DFT results

BaAgSn3 (space group I4mm) was studied in r2SCAN meta-GGA, where its calculated band gap equals 0.00 eV. Within r2SCAN meta-GGA, Fe3Ir4Si (space group P-3m1) (remark: the magnetic order is undecided) is found to have a largest atomic moment of 3.34 μB, a magnetisation of 0.09 T, a size of the spin polarisation at Fermi level of 9 % and a lead of parallel spins over the best other order of -88 meV per magnetic atom. Within r2SCAN meta-GGA, Na3Mn(CO3)As (space group P21) is found to have a formation energy of -1.44 eV per atom. Within r²SCAN+U, KFe2SbO5 (space group P2/c) is found to have a lead of parallel spins over the best other order of -290.8 meV per magnetic atom. When KPO3 (phase not stated) is measured, the density is 2.393 g/cm³. Within r2SCAN meta-GGA, potassium metaphosphate (space group Pnma) is found to have a density of 2.43 g/cm³, an energy above competing phases of 13 meV/atom and a cohesive energy of 4.99 eV/atom. Ag2FeGeSe4 (space group I-42m) was studied in r2SCAN meta-GGA, where its net magnetic moment equals 0.00 μB per atom. Within r2SCAN meta-GGA, BaPd3Ge2 (space group Imma) is found to have a volume of 19.6 Å³ per atom. HgAl2O4 (space group I-4) was studied in DFT (PBE), where its volume equals 14.2 Å³ per atom. Na2NiScO4 (space group P-1) was studied in r²SCAN+U, where its volume equals 10.8 Å³ per atom. BeTiN2 (space group P3m1) was studied in r2SCAN meta-GGA, where its density equals 3.99 g/cm³ and its cohesive energy equals 5.94 eV/atom. KCr3S5 (space group P21/m) was studied in r2SCAN meta-GGA, where its net magnetic moment equals 0.33 μB per atom. gadolinium orthochromite (space group Cmcm) was studied in r²SCAN+U, where its formation energy equals -3.08 eV per atom. Within r²SCAN+rVV10, ThUPdPt5 (space group P4/mmm) is found to have a formation energy of -0.96 eV per atom. CuF3 (space group R-3c) was studied in r2SCAN meta-GGA, where its volume equals 11.1 Å³ per atom. cesium hexafluoroiodate(V) (space group Fm-3m) was studied in DFT (PBE), where its net magnetic moment equals 0.00 μB per atom. Within r²SCAN+rVV10, MgMn2N2 (space group C2/m) is found to have a density of 5.03 g/cm³, an energy above competing phases of 65 meV/atom, a cohesive energy of 4.35 eV/atom and a states at Fermi level of 0.31 per eV per atom. ordered CsSn0.5Ge0.5Cl3 (space group Fm-3m) was studied in r²SCAN+rVV10, where its density equals 3.59 g/cm³, its energy above competing phases equals 54 meV/atom and its cohesive energy equals 3.34 eV/atom. Within r²SCAN+U+rVV10, Ga2GeO5 (space group Cc) is found to have a formation energy of -2.06 eV per atom. Within r2SCAN meta-GGA, KLi2LaAs2 (space group P-3m1) is found to have a formation energy of -1.10 eV per atom. Within r²SCAN+rVV10, CsTaO2F2 (space group P-62m) is found to have a volume of 17.5 Å³ per atom. Within PBE0, Rb2LiAlF6 (space group Fm-3m) is found to have a net magnetic moment of 0.00 μB per atom. cesium silicofluoride (space group Fm-3m) was studied in r2SCAN meta-GGA, where its density equals 3.85 g/cm³, its energy above competing phases equals -87 meV/atom and its cohesive energy equals 4.66 eV/atom. Within r2SCAN meta-GGA, Sc4CuSb4 (space group P-43m) is found to have a volume of 23.8 Å³ per atom. Within r²SCAN+rVV10, NaAuBr4 (space group P-1) is found to have a net magnetic moment of 0.00 μB per atom. Within r2SCAN meta-GGA, Co3FeGaSe6 (space group P63) is found to have a formation energy of -0.37 eV per atom. Within r²SCAN+U, Fe3AlO6 (space group R3) is found to have a net magnetic moment of 0.50 μB per atom. LiInSnTe4 (space group I-4) was studied in HSE06 hybrid DFT, where its calculated band gap equals 1.54 eV. NaAlSe2 (space group I-42d) was studied in HSE06 hybrid DFT, where its calculated least direct gap equals 3.69 eV and its density equals 3.25 g/cm³. SrMnAsF (space group P4/nmm) was studied in r²SCAN+rVV10, where its net magnetic moment equals 0.00 μB per atom. Within r²SCANh, gamma-tricalcium orthophosphate is found to have a calculated band gap of 7.34 eV. K3Lu3Pt2S10 (space group Cm) was studied in r²SCAN+rVV10, where its formation energy equals -1.50 eV per atom. Within r²SCAN0, KLiSiF6 (space group P63mc) is found to have a volume of 12.9 Å³ per atom.